Simulation summary

BaAuTeF in No. 64 / DFT-HSE06 / calculated band gap 1.75 eV
Cs2HgCdF6 in No. 225, start: r²SCAN / GW (G₀W₀@r2SCAN) / calculated band gap 4.87 eV
CoF4 in No. 14 / r2SCAN+U / calculated band gap 1.05 eV
Sr3Ti4F18 in No. 2 / DFT-r2SCAN / calculated band gap 0.61 eV
Rb2LiAlF6 in No. 123 / r2SCAN0 / calculated band gap 8.65 eV
Na5(CN)(CN2)2 in I4mm / DFT-HSE06 / calculated band gap 4.61 eV
TmNiGe2 in Immm / DFT-PBE (remark: 4f levels left out) / calculated band gap 0.00 eV
(PH3S)(PH3Se) in No. 2 / r2SCAN+rVV10 / calculated band gap 2.83 eV